Formula  Symmetry  Method  Result
monoclinic MnAuO3  P2_1/m  r2SCAN+U  elastic stiffness constant C11 92.1 GPa; elastic stiffness constant C12 42.0 GPa; elastic stiffness constant C13 91.1 GPa; elastic stiffness constant C22 255 GPa; elastic stiffness constant C23 55.7 GPa; elastic stiffness constant C33 144 GPa
monoclinic Y3Ag4Al2  C2/m  r2SCAN  elastic stiffness constant C46 -7.7 GPa
tetragonal Ti2Ta5  I4/mmm  r2SCAN  elastic stiffness constant C11 221 GPa; elastic stiffness constant C12 132 GPa; elastic stiffness constant C13 135 GPa; elastic stiffness constant C33 211 GPa; elastic stiffness constant C44 54.3 GPa; elastic stiffness constant C66 62.2 GPa
monoclinic Cu2GaS3  Cc  r2SCAN  elastic stiffness constant C44 23.5 GPa; elastic stiffness constant C55 29.2 GPa; elastic stiffness constant C66 38.2 GPa; elastic stiffness constant C15 12.6 GPa; elastic stiffness constant C25 -13.3 GPa; elastic stiffness constant C35 -1.1 GPa
rhombohedral MgZrN2  R-3m  r2SCAN  elastic stiffness constant C11 448 GPa; elastic stiffness constant C12 101 GPa; elastic stiffness constant C13 66.4 GPa; elastic stiffness constant C33 361 GPa; elastic stiffness constant C44 99.9 GPa; elastic stiffness constant C14 -35.2 GPa
hexagonal Sc4GaSnN2  P-6m2  r2SCAN  elastic stiffness constant C11 230 GPa; elastic stiffness constant C12 64.9 GPa; elastic stiffness constant C13 59.9 GPa; elastic stiffness constant C33 230 GPa; elastic stiffness constant C44 79.0 GPa
Ta3S5  P1  r2SCAN  elastic stiffness constant C44 74.5 GPa; elastic stiffness constant C55 68.2 GPa; elastic stiffness constant C66 72.0 GPa; elastic stiffness constant C14 -0.3 GPa; elastic stiffness constant C15 17.5 GPa; elastic stiffness constant C16 -12.9 GPa
monoclinic LiSrSbS3  P2_1/c  r2SCAN  elastic stiffness constant C44 22.0 GPa; elastic stiffness constant C55 11.9 GPa; elastic stiffness constant C66 15.7 GPa; elastic stiffness constant C15 1.1 GPa; elastic stiffness constant C25 0.9 GPa; elastic stiffness constant C35 3.0 GPa